First-principles data

r²SCAN run on orthorhombic HfIrV (Cmcm, No. 63), Vac(V)^{0} defect, at the V-rich extreme finished: formation energy E_f = 2.49 eV
r²SCAN run on orthorhombic N6ScTi4 (Cmcm, No. 63), dilute Pt solute finished: enthalpy of solution of Pt = 2.39 eV, E_sol(Pt) at the solubility limit = 2.44 eV, lattice volume change per dissolved platinum atom = 2.6 Å3
r²SCAN run on triclinic Ge2Pd13 (P-1, No. 2) finished: incompressibility = 167 GPa
an optimally tuned hybrid (PBE-based, with a spin-orbit correction) run on monoclinic Ge2O7Sr3 (P2_1/c, No. 14) finished: theoretical direct–fundamental bandgap difference (optimally tuned hybrid functional) = 0.00 eV
r2SCAN, against HSE06's band edges run on clinoenstatite (MgSiO3) (P21/c), interstitial H finished: donor energy level below the bottom of the conduction band = 2.12 eV, acceptor CTL w.r.t. VBM = 4.61 eV, ionisation energy of the defect's deepest level with respect to the closer band edge = 2.12 eV, defect formation energy of the +1 hydrogen interstitial at the valence band edge with respect to gaseous H2 = -2.16 eV
r2SCAN+rVV10 run on rhombohedral Cr3Te8Ti (R-3m, No. 166) finished: E_exf = 22.88 meV/Å²
r2SCAN+rVV10 run on SrAg2SiSe4 (I-42m) finished: ⟨γ⟩_Wulff = 0.45 J/m2, Wulff area fraction of the main facet family = 51 %, degree of flatness of the equilibrium particle shape = 1, elongation of the Wulff polyhedron = 1.2, Wulff shape sphericity Ψ = 0.90, energy of formation for a particle 5 nanometres in size = -0.766 eV per atom
r²SCAN run on SrGa2As2 (P2/m), (210) surface (remark: on (210), C next to Ga, H to As) finished: adsorption energy ΔE_ads of CH4 dissociated into neighboring fragments, calculated with r2SCAN = 0.78 eV